DFT results

According to r²SCAN+rVV10, the etch step (*Si)(*SiF)2SiF + HF(g) → (*SiF)2SiF2 + *SiH (HF breaking the Si-Si back bond) on F-terminated Si(110) (one F per surface Si atom) (1.25 nm² surface cell) has a length of the new silicon–fluorine bond in the reaction product of 1.59 angstrom and a length of the new silicon–hydrogen bond in the reaction product of 1.50 angstrom.